Crystal & Symmetry & System & Functional & Remark & Result \\
\hline
tin-doped GeO$_2$ in the rutile (P42/mnm) structure (Sn on 4.17% of Ge sites, 1.5×10²¹ Sn atoms per cm³) & - & periodic array of neutral dopants, at the undoped r2SCAN lattice, no spin-orbit coupling & r2SCAN & not checked against measurements & folding-corrected conduction band slope dE/dk relative to the undoped band's, at the energy one electron per dopant would fill up to 0.99; conduction-band unfolding weight at the nominal Fermi energy for one electron per impurity 99 %; fraction of conduction-band weight on tin at the level one electron per dopant would fill to 1.3 %; contribution of the replaced host atom to the conduction band before doping, at the Fermi level for one electron per dopant 2.3 % \\
Sn-O bond breaking in Sn(CH$_3$)$_2$(OH)-OSn(OH)$_2$CH$_3$ by aqueous HF$_2$⁻, as a cluster model of a tin-oxo resist & - & 3 further explicit waters, etchant at 1 mol/L, a path on which the metal first binds the new group & r2SCAN-D4/SMD//B3LYP-D4 & this method missed its lab check; includes the metal's uptake of water; the metal may hold too few waters; forms with a further bridge, which can be much lower, were left out & G(reactant complex) − G(separated reactants) at 25 °C -5.8 kJ/mol; ΔG at 25 °C from the separated reactants to the first transition state (Sn–F bond formation with hydrogen transfer) 1.9 kJ/mol; G(first intermediate) − G(separated reactants) at 25 °C (intermediate with the bond intact and a new non-water group on the metal) -29.8 kJ/mol; Gibbs free energy of the second intermediate (bond intact, new non-water ligand on the metal) relative to the separated reactants at 25 °C -46.5 kJ/mol; Gibbs energy ΔG of transition state 3 (involving 2 hydrogen transfers) at 25 °C referenced to the reactants at infinite separation -14.4 kJ/mol; Gibbs free energy of the third intermediate (bond intact, new non-water ligand on the metal) relative to the separated reactants at 25 °C -50.0 kJ/mol \\
rhombohedral lanthanum aluminium oxide & - & iron-on-aluminum substitution, net spin 3 μB at charge +2 and 2 μB at charge +1 & HSE06 & the spin is unsure & (+2/+1) defect level above the top of the valence band 0.87 eV; (+2/+1) defect level below the bottom of the conduction band 4.59 eV \\
bare Rh(111) substrate & - & ordered monolayer of the phosphonic acid C4H11O3P (R-PO(OH)2 → RPO3* + H2, R = butyl), 4.6 molecules per nm², 2 per cell & optB88-vdW on rev-vdW-DF2 geometries & not checked against measurements & monolayer formation energy per molecule from the uncoated substrate and the vapor (negative values favorable) -1.30 eV \\
hexagonal molybdenum monophosphide (MoP) & P-6m2 & migration of the nitrogen interstitial & r2SCAN & not checked against measurements & classical (001) in-plane migration barrier (no ZPE) 2.27 eV; zero-point-corrected activation energy for migration in the (001) plane 2.22 eV \\
Ga$_2$O$_3$ in the amorphous phase & - & O atom (bonded to 3 Ga; 3.81 Å from the defect) at interstitial H (charge -1; as a hydroxyl; nearest metals Ga at 2.5 Å, Ga at 2.5 Å, Ga at 2.7 Å, Ga at 2.9 Å and Ga at 3.1 Å) & r2SCAN & such values missed their lab check; a learned potential made the glass; metals trap two of the electrons & electric quadrupole coupling constant C_Q of the O-17 nucleus 5.69 MHz; quadrupole asymmetry parameter η 0.63 \\
TS2 of the aqueous Si(OSiH$_3$)$_3$-OH + H2O reaction assisted by HF (Si–O cleavage, cluster model of SiO$_2$) & - & 3 further explicit waters, etchant at 1 mol/L, associative path; at this point: Si-O breaks & B3LYP-D4/C-PCM & - & Si-O bond distance (bond to the leaving group) 2.210 Å; magnitude of the imaginary frequency ν‡ 80 cm-1 \\
MgO & Fm-3m & Ti on Mg's site, charge +1, spin 1/2, about D4h symmetry, nucleus: Mg with 6 O at 2.08 to 2.13 Å, 3.0 Å from the atom with the most spin, mean of 4 alike & HSE06 & the isotropic part lacks core polarization & isotropic HFCC of magnesium-25 -0.53 MHz; ²⁵Mg axial hyperfine parameter b (A∥ = a + 2b) -0.16 MHz \\